Simulation summary

An O atom (neighbours Zn at 1.96 Å (which has 4 O), In at 2.08 Å (4 O), In at 2.13 Å (5 O), In at 2.46 Å (5 O); 2.51 Å from the defect) at an O vacancy (charge +2; the missing O was bonded to 1 In, 1 Ga and 1 Zn; nearest metals Ga at 2.0 Å, Zn at 2.1 Å, In at 2.3 Å, Ga at 2.6 Å and Ga at 3.3 Å) in InGaZnO$_4$ in a low-density amorphous state at 5.53 g/cm³ (1 eV smearing, energy calibration from the experimental ZnO peak position) was studied in r²SCAN with a full core hole (remark: such values missed their lab check; a learned potential made the glass; includes a lasting rearrangement of the glass), where its oxygen K-edge photoabsorption onset (defined by σ reaching 0.25 Mb) equals 531.33 eV, its absorption-weighted mean photon energy ⟨E⟩ at the O K edge from 528 to 548 eV equals 538.09 eV, its O K-edge XANES peak energy (peak 1 of 2) equals 535.4 eV and its energy of the 2nd of 2 maxima in the oxygen K-edge X-ray absorption spectrum equals 541.8 eV.